First-principles data

amorphous phase of InGaZnO$_4$ (270 K/ps quench), O atom (of those within 4 Å) whose 1s level changes most at an O vacancy (charge +2) by r2SCAN ΔSCF (remark: not checked against measurements; a learned potential made the glass; without the cell's charged background, about 0.2 eV higher per unit of positive charge; some sites aren't minima in HSE06; some sites include a lasting rearrangement of the glass) => core-level O 1s binding-energy shift (relative to its element's mean in the defect-free film, mean over the 5 sites where it's bonded to 1 In, 1 Ga and 2 Zn) 0.63 eV
β-Si3N4(0001) with 6.0 NH2 and 6.0 NH per nm², I atom (bonded to Si; accepting an H bond from N) of intact adsorbed SiH2I2, coverage 0.67 per nm² by PBEsol ΔSCF on r2SCAN+rVV10 geometries (remark: not checked against measurements) => core-level I 3d5/2 binding-energy shift (relative to I bonded to Si in gaseous SiH2I2) -4.00 eV